compound	space group	system	method	remark	result
C$_6$Cl$_2$N$_2$S$_4$	#14	at 4 GPa	r2SCAN+D4	-	conduction-band effective mass 1.00 mₑ
Ca$_4$BiSe$_2$Cl	#139	-	SCAN+rVV10	-	formation energy per atom -1.93 eV/atom
Sc$_2$InGaN$_4$	#46	-	PET-OMat-S (machine-learned potential)	-	formation energy per atom -0.91 eV/atom
BrI	#63	(001)-plane biaxial strain: -2%	rev-vdW-DF2	doubtful: it relaxed to a cell whose proportions differ from the given one's by over 8%	hole effective mass m$_h$* harmonically averaged over directions 2.158 mₑ; strain energy 1.740 meV/atom; avg. in-plane stress (+ = tension) -0.316 GPa
MoAu$_5$	#189	(0001)-plane biaxial strain: +2%	DFT-HSE06	doubtful: the cells may be in different spin or electronic states, so their differences needn't come from the stated change	net spin moment 0.54 μB/atom
SrSiTaVO$_8$	#143	-	LDA+U	-	cell volume per atom 13.6 A^3/atom
Lu$_4$AlSiNO$_8$	#14	-	DFT-r2SCAN	-	Voigt–Reuss–Hill shear modulus 71.67 GPa; isotropic Young's modulus in the Voigt–Reuss–Hill (VRH) scheme 186.5 GPa; polycrystalline Poisson's ratio ν (Hill average) 0.301; polycrystalline longitudinal sound velocity 5.701 km/s; transverse acoustic velocity v$_T$ in polycrystalline form 3.042 km/s
Sc$_4$In$_3$N$_7$	#139	-	DFT-HSE06	-	strong-absorption onset (α = 10 μm⁻¹) 3.022 eV; R(589 nm) 24.80 %; index of refraction at 589 nm 2.984; absorption index k at 589 nm 0.021; index of refraction at 193 nm 2.455; absorption index k at 193 nm 1.891